[r2SCAN] Li2 O3 Pt1 (space group #12): ΔHf = -1.50 eV/atom
[PBEsol] Na2SrO2 (space group P-3m1): cell volume per atom = 15.0 Å³ per atom
[r2SCAN] Pd4 Si2 Sr1 (space group #136): cell volume per atom = 17.0 Å³ per atom
[r2SCAN] C4 Hf3 V1 (space group #221), neutral v_C defect (next to 6 Hf), 32-atom supercell: N(E) within ~0.4 eV of EF = 0.386 states/eV per atom
[PBEsol] (100) Co1 Mo1 Ni2 surface (space group #139), 3.5 Å slab: workfunction = 4.84 eV
[HSE12s] Cs1 O1 (space group #64): calculated Eg^dir = 3.320 eV
[HSE06] Al6 Pd1 Sr2 Zn1 (space group #148), Pb_Al defect, 1/24 substitution (remark: doubtful: it includes the strain energy of another functional's geometry): substitution energy = 0.90 eV
[PBEsol] B8 Fe1 Mn1 (space group #10): enthalpy of mixing ΔH_mix from the Pnnm end members MnB₄ and FeB₄ = -2.902 meV/atom, Voigt-Reuss-Hill Poisson ratio ν_VRH = 0.187, longitudinal sound velocity vl (polycrystalline) = 11.33 km/s, transverse sound velocity vt of the polycrystalline aggregate = 7.030 km/s, Debye temperature (elastic) = 1202 K